We ran HSE06 on r²SCAN geometries on an O atom (bonded to 4 In; to 4 In and 1 Zn without the defect; 2.67 Å from the defect) at an O vacancy (charge 0; the missing O was bonded to 2 In and 1 Ga; nearest metals Ga at 1.6 Å, In at 1.8 Å, In at 2.4 Å, Ga at 3.3 Å and Zn at 3.4 Å) in amorphous InGaZnO4 cooled from the melt at 3 K/ps (remark: such values missed their lab check; a learned potential made the glass) and found that its NQCC C_Q for ¹⁷O is -3.01 MHz.